{"formula": "I-42d CuGaS2(110) on I-42d ZnGeP2(110)", "xc": "HSE06", "remark": "not checked against measurements", "VBO (CuGaS2 relative to ZnGeP2) [eV]": -0.27, "CBO (CuGaS2 relative to ZnGeP2) [eV]": 0.05}
{"formula": "P-4m2 AlInAs2(100) [zincblende (110)] on R3m InSe(0001)", "xc": "r2SCAN+rVV10 with HSE06 band edges", "VBO (AlInAs2 relative to InSe) [eV]": 0.46, "CBO (AlInAs2 relative to InSe) [eV]": 0.73}
{"formula": "RuAl(110)/BaF2(111) (fluorite type)", "xc": "r2SCAN+rVV10", "interface distance d_int [Å]": 1.97}
{"formula": "In(101)/TaN(110) (rock salt structure)", "xc": "r2SCAN+rVV10", "interface distance d_int [Å]": 2.21}
{"formula": "P63/mmc Ti(10-10)/P-6m2 MoC(10-10) interface", "xc": "r2SCAN+rVV10", "work of separation W_sep [J m-2]": 6.09, "shortest film–substrate distance [Å]": 1.98, "contact potential difference Φ(Ti) − Φ(MoC) [eV]": -1.38}
{"formula": "TiN(001) on Al-ended Ta2AlC(0001) (211 MAX structure)", "xc": "r2SCAN+rVV10", "work of separation W_sep [J m-2]": 1.80, "metal–substrate work of adhesion Wa (not exceeding 2σ_metal) [J m-2]": 1.80, "Young contact angle θY [degrees]": 89, "interface distance d_int [Å]": 2.20}
{"formula": "Pmmn Cu3Al(001)/Pna21 LiB3O5(210) interface", "xc": "r2SCAN+rVV10", "remark": "this method failed a lab check: work of separation", "work of separation W_sep [J m-2]": 0.71}
{"formula": "GaN(10-10)/Au3Zn interface", "xc": "r²SCAN", "interface energy [J m-2]": 1.13}